| Formula | Theory | Remark | n-type SBH [eV] | p-type SBH [eV] |
|---|---|---|---|---|
| VTe2–ML Sb2Te3 interface | r2SCAN+rVV10 with HSE06 band edges | this method failed a lab check: a barrier's change between two contacts, against spectra | 0.308 | 0.426 |